Computed values

Compound & Space group & Case & Theory & Remark & Result \\
\hline
tetragonal Al2CTe & No. 122 & - & GGA-PBEsol & - & mean electron mass 0.29 electron masses \\
trigonal SnGe2STe2 & No. 156 & at 2 GPa & r²SCAN & - & calculated smallest direct gap 0.542 eV \\
Mg3ZnO4 & Pmm2 & at 8 GPa & LC-ωPBE & - & calculated band gap 8.96 eV \\
tetragonal Li4OBr2 & No. 139 & - & r²SCAN & - & volume 15.0 Å³ per atom \\
tetragonal Au2AgNiIn2 & No. 115 & - & HSE & - & volume 20.6 Å³ per atom \\
orthorhombic W2CuRuIr2Rh2 & No. 21 & - & DFT-LDA & doubtful: it includes the strain energy of another functional's geometry & energy of mixing from WCuIrRh and WRuIrRh in the I-4m2 structure 16.14 meV/atom \\
monoclinic W5Nb3 & No. 6 & - & SG4 & - & density of states within about 0.2 eV of the Fermi level 0.790 states/eV per atom \\
rhombohedral BaCO3 & No. 160 & biaxially strained by +0.5% in the (0001) plane & HSEsol & - & calculated smallest direct gap 6.556 eV; energy relative to the unstrained cell 0.209 meV/atom; mean in-plane stress, positive in tension 0.525 GPa \\
monoclinic Sr2CaZn2P4 & No. 12 & - & GAM & - & energy of formation -0.48 eV per atom \\
triclinic MnCr2Se4 & No. 2 & biaxially strained by -2% in the (001) plane & HSE & - & largest spin moment on one atom 4.340 μB \\
Hf6NiGe2 & P-62m & +1% uniaxial strain along [0001] & LDA (VWN) & - & calculated band gap 0.00 eV \\
GaIn4As3P2 & R3m & - & GGA-PBEsol & - & energy of formation -0.19 eV per atom \\
trigonal In2AlAsSb2 & No. 156 & biaxially strained by +1% in the (0001) plane & PET-OMat-S (machine-learned potential) & - & volume 32.5 Å³ per atom \\
orthorhombic Ga4S4TeSe & No. 44 & - & SOGGA & - & mean electronic relative permittivity 5.953; long-wavelength refractive index (mean over directions) 2.440 \\
LiMgPdSn-type CrFeCoGa & - & - & PBEsol+DMFT & - & calculated band gap 0.00 eV \\
Ruddlesden-Popper Ba2SnO4 & No. 139 & biaxially strained by -1.6% in the (001) plane & DD-RSH-CAM & - & calculated band gap 5.89 eV \\